DFT results

| compound | system | method | remark | result |
|---|---|---|---|---|
| an O vacancy holding two H in amorphous InGaZnO4 (cooled at 3 K/ps) | - | DFT-r2SCAN | a learned potential made the glass; not checked against measurements | σ(ΔE) over sites per H for vacancy filling from H<sub>2</sub>(g), q<sub>empty</sub> = 0, q<sub>filled</sub> = 0, E<sub>F</sub> = E<sub>CBM</sub> 0.22 eV; σ(ΔE) over sites per H for vacancy filling from H<sub>2</sub>(g), q<sub>empty</sub> = +2, q<sub>filled</sub> = 0, E<sub>F</sub> = E<sub>CBM</sub> 0.41 eV |
| dried a-SiO<sub>2</sub> with strained, exposed Si atoms and 1.4 free OH groups per nm² | F atom (bonded to Si of the surface; 0.6 Å below the adsorbate-free surface's top heavy atom) of reacted F2 (split into 2 × F (on Si)), adsorbed at an areal density of 0.69/nm² | HSE06 ΔSCF on r2SCAN+rVV10 geometries | its lab check passed, but had no case like this; one small patch, and a learned potential made the glass; the surface is metastable, as it has a lower form; other products may be lower | F 1s core ionization energy (relative to the vacuum level of the surface with no adsorbate, calibrated using one experimental peak) 692.79 eV |
| Si(100)-2×1 fully covered by H–Si–Si–OH dimers with the same orientation along the row | reaction O-[C3H9Si]* + MoO2Cl2 → O-MoOCl2(O[C3H9Si])* at a full inhibitor layer of (dimethylamino)trimethylsilane (bound by SiMe3(NMe2) + H* → SiC3H9* + C2H7N; 3.4 per nm²), 1.18 nm² of surface per supercell | optB88-vdW//r2SCAN+rVV10 | not checked against measurements | apparent barrier (transition state vs. separated reactants) 1.92 eV; activation energy from the adsorbed state 2.36 eV; reaction energy to the adsorbed products, relative to the separated reactants 0.44 eV |
| amorphous InGaZnO_x (In/Ga/Zn molar ratio 1/3/2) | O atom (bonded to 2 In and 1 Ga; 2.78 Å from the defect) at interstitial H (charge +1; as a hydroxyl; nearest metals Ga at 2.4 Å, Ga at 2.5 Å, Ga at 2.5 Å, Ga at 2.7 Å and In at 3.2 Å) | DFT-r2SCAN | such values missed their lab check; a learned potential made the glass | ¹⁷O quadrupolar coupling constant C_Q 4.03 MHz; quadrupolar asymmetry 0.21 |
| gas-phase reaction Cu(dmamp) → Cu + dmamp | dmamp: 1-dimethylamino-2-methyl-2-propoxo | a collision-limit estimate on PBE0-D3(BJ) | not checked against measurements | common logarithm of an upper bound on the high-pressure-limit rate constant in s⁻¹ at 200 °C -12.1; common logarithm of an upper bound on the high-pressure-limit rate constant in s⁻¹ at 300 °C -7.0; common logarithm of an upper bound on the high-pressure-limit rate constant in s⁻¹ at 400 °C -3.3 |
| gaseous InMe2(OPh) | - | PBE0-D3(BJ) | - | μ 3.75 D; HOMO level -5.89 eV; calculated E<sub>gap</sub> (HOMO-LUMO) 4.77 eV; E<sub>ZPE</sub> 434.2 kJ mol⁻¹; standard entropy S° at 298 K 473 J/(mol K); strongest IR band position (harmonic) 1317 cm^-1 |
| gaseous RhOI | name: iodooxorhodium | binary-encounter-Bethe (BEB) theory on Hartree-Fock orbitals with an ωB97M-V threshold | not checked against measurements; its ionization threshold is unsure; Hartree-Fock's electronic state may differ from DFT's | total EI cross section (10 eV) 0.231 Å²; total EI cross section (12 eV) 1.23 Å²; total EI cross section (15 eV) 2.86 Å²; total EI cross section (20 eV) 5.37 Å²; total EI cross section (30 eV) 8.52 Å²; total EI cross section (50 eV) 10.8 Å² |
| Re substituting for Mo at the Σ9 (114)[1-10] symmetric tilt grain boundary in bcc Mo | uniaxial tensile strain along the GB normal at 0 K with fixed transverse dimensions, one rhenium atom per 0.21 nm² of GB, bicrystal of 36 sites, 4.5 Å wide at its narrowest, 14 Å between GBs | RPBE | not checked against measurements; usually a few % past an instability | ideal tensile strength (ITS, max. normal stress) 28.8 GPa |
| amorphous InGaZnO_x (In/Ga/Zn molar ratio 5/1/6) | O atom (bonded to 1 In and 3 Zn; 3.45 Å from the defect) at an O vacancy (charge 0; the missing O was bonded to 2 In, 1 Ga and 1 Zn; nearest metals Ga at 1.6 Å, In at 1.8 Å, Zn at 2.3 Å, In at 2.7 Å and In at 3.5 Å) | DFT-r2SCAN | such values missed their lab check; a learned potential made the glass | ¹⁷O quadrupolar coupling constant C_Q -1.10 MHz; quadrupolar asymmetry 0.78 |
| H-terminated GaN(0001) apart from the reaction site | reaction SiH4(g) + NH2* → NH(SiH3)* + H2(g) (exchange with a surface group; the two bonds swap partners) at a surface Ga atom, θ(H) = 3/4, H adsorbed on a neighbouring Ga atom, in-plane cell area 1.05 nm² | rev-vdW-DF2//r2SCAN+rVV10 | not checked against measurements; the surface rearranged as it relaxed | E<sub>ads</sub> of the unreacted molecule (negative = bound) -0.50 eV; net reaction energy including product desorption, from separated reactants to separated products -0.49 eV; reaction energy ΔE, separated reactants → adsorbed products (before desorption) -0.67 eV; desorption energy E<sub>des</sub> (gaseous product) 0.18 eV |
| bare InP (110) substrate | C atom (bonded to 3 H and C; one of 2 alike) of intact adsorbed acetylacetone (enol), adsorbed at an areal density of 0.68/nm² | PBEsol ΔSCF on r2SCAN+rVV10 geometries | its lab check passed, but had no case like this | C 1s core ionization energy (relative to the vacuum level of the surface with no adsorbate, calibrated using one experimental peak) 290.36 eV |
| gas-phase reaction GaMe2(NMe2) → GaMe2 + NMe2 | - | PBE0-D3(BJ) | - | length of the Ga-N bond to the dissociating ligand before dissociation 1.824 Å; total Wiberg-Mayer bond order to the leaving ligand 1.00; k<sub>rel</sub> (relaxed force constant) of the bond undergoing dissociation 349 N/m; Q<sub>Bader</sub>(L), L = leaving ligand, reactant geometry -0.56 e; vertical bond dissociation energy, electronic energy only 338 kJ mol⁻¹ |
| Hf(NMe2)4 adsorbed on hydroxylated anatase TiO2(001), with 4.7 terminal OH per nm² | molecular adsorption, coverage 0.78 nm⁻² | r2SCAN+rVV10 | the real surface's reconstruction is left out; at best metastable, as a reacted form is lower in r2SCAN+rVV10 | Bader charge on the adsorbate (net, positive for electron loss) 0.46 e; VL shift upon adsorption -0.92 eV |
| ferroelectric orthorhombic HfO<sub>2</sub> | defect pair of substitutional aluminum on the hafnium site and a vacant oxygen site, lowest-energy structure taken separately for each charge | DD-r2SCAN | not checked against measurements | relaxation volume of the defect with charge +1, electron chemical potential at the VBM -0.7 Å^3; Ω<sub>rel</sub> for q = +1 with E<sub>F</sub> at the conduction-band minimum 1.1 Å^3; linear strain dependence of the formation energy under in-plane biaxial tension on (001), defect charge +1, Fermi level pinned at the valence band edge 48 meV/%; dE_f/dε (uniaxial stress ∥ [100], tensile ε > 0, q = +1, E<sub>F</sub> = E<sub>VBM</sub>) -9 meV/% |
| ZrI<sub>3</sub> → ZrI<sub>2</sub> + I (gas phase) | - | B2GP-PLYP-D3(BJ)//ωB97X-D3(BJ) | not checked against measurements | BDE(0 K) 3.87 eV |
| the gas-phase protolysis ZrCl4 + CH3OH → Zr(CH3O)Cl3 + HCl | - | ωB97M-V//ωB97X-D3(BJ) | - | Eckart transmission coefficient for the highest-energy transition state at 100 °C 1; Eckart transmission coefficient for the highest-energy transition state at 200 °C 1; Eckart transmission coefficient for the highest-energy transition state at 300 °C 1; Eckart transmission coefficient for the highest-energy transition state at 400 °C 1 |
| non-crystalline SiCN hydrogenated to 39 at.% H (cell formula Si<sub>36</sub>N<sub>22</sub>C<sub>28</sub>H<sub>54</sub>) | one Ne atom, at the minimum-energy site of one simulation cell, centre 2.67 Å from the closest atom of the guest-free glass, closest contact Ne···H = 2.67 Å | r2SCAN on r2SCAN+rVV10 geometries | not checked against measurements; the glass is a bond-switching model | energy of solution from the gas phase (negative if energetically favourable) -0.05 eV |
| amorphous InGaZnO_x (In/Ga/Zn molar ratio 1/1/4) | Zn atom (bonded to 5 O; 3.75 Å from the defect) at an O vacancy holding two H (charge +2; as one H on metal and a hydroxyl; the missing O was bonded to 2 Ga and 1 Zn; nearest metals Ga at 1.8 Å, Zn at 1.9 Å, Ga at 2.0 Å, Ga at 3.2 Å and Ga at 3.4 Å) | DFT-r2SCAN | such values missed their lab check; a learned potential made the glass | C_Q(⁶⁷Zn) 15.6 MHz; quadrupolar asymmetry 0.41 |
| Ru(10-10) surface carrying 8.7 adsorbed oxygen atoms per nm², with no termination before adsorption | reaction 1/2 O2(g) → O(surface), periodic surface cell, 0.92 nm² in area | rev-vdW-DF2//r2SCAN+rVV10 | r2SCAN+rVV10 missed its lab check; r2SCAN+rVV10's magnetism here may be an artefact | average ΔE of reaction over the coverage range from zero to the present coverage -2.76 eV; mean ΔE<sub>rxn</sub> from 6.5 nm⁻² up to this coverage -2.61 eV |
| *CH<sub>3</sub>CH<sub>2</sub>C → *CH<sub>3</sub>CHC + *H on RuAl(100) (Al-terminated) | - | RPBE//rev-vdW-DF2 | - | forward activation barrier from the adsorbed reactant 0.66 eV |
| the aqueous cleavage of the B-O bond of B(OH)2-OSi(OH)3 (a cluster model of borosilicate glass) by HF with H3PO4 | 3 further explicit waters, etchant at 1 mol/L, its parts already together, associative path | r2SCAN-D4/SMD//B3LYP-D4 | this method missed its lab check | free energy of the pre-reaction complex with respect to the isolated reactants at 25 °C 13.3 kJ mol⁻¹; activation free energy from the separated reactants to the first transition state (B–F bond formation) at 25 °C 30.0 kJ mol⁻¹; free-energy difference at 25 °C (first intermediate, an adduct, minus separated reactants) 6.2 kJ mol⁻¹; Gibbs energy ΔG of transition state 2 (transfer of hydrogen) relative to the infinitely separated reactants at 25 °C 14.8 kJ mol⁻¹; Gibbs energy ΔG of the 2nd intermediate (addition complex) relative to the infinitely separated reactants at 25 °C 19.7 kJ mol⁻¹; free energy of the third transition state (B-O bond breaking) with respect to the isolated reactants at 25 °C 40.0 kJ mol⁻¹ |
| clean (110) facet of W | reaction Hf(MeCp)2Me(OMe) → C14H19HfO* + H* (by C-H scission; Hf(MeCp)2Me(OMe) = methoxo(methyl)bis(methylcyclopentadienyl)hafnium) at a full inhibitor layer of ethanol (bound by EtOH → C2H5O* + ½ H2; 6.7 per nm²), less one molecule per cell,, 1.48 nm² of surface per supercell | r2SCAN+rVV10 | the reference layer relaxed to a lower form | Bader charge of the reacting W atom at the transition state 0.15 e; Bader charge of the reacting C atom at the transition state 0.53 e; Bader charge of the reacting H atom at the transition state -0.34 e |
| ZrO<sub>2</sub>(-111) (monoclinic, hydroxylated, terminal OH 2.3/nm², bridging OH 2.3/nm², H<sub>2</sub>O 2.3/nm²) | band of the Zr-O stretch of OH bonded to Zr (3 modes per cell), computational cell 1.3 nm² in area | DFT-PBEsol | not checked against measurements; less sure, as it couples to atoms that were held | infrared intensity per cell for polarization perpendicular to the surface 50 km/mol |
| the gas-phase reaction AuMe(SMe2) → AuMe + Me2S | - | PBE0-D3(BJ) | - | length of the Au-S bond to the dissociating ligand before dissociation 2.339 Å; total Wiberg-Mayer bond order to the leaving ligand 0.34; k<sub>rel</sub> (relaxed force constant) of the bond undergoing dissociation 125 N/m; Q<sub>Bader</sub>(L), L = leaving ligand, reactant geometry 0.22 e; vertical bond dissociation energy, electronic energy only 142 kJ mol⁻¹ |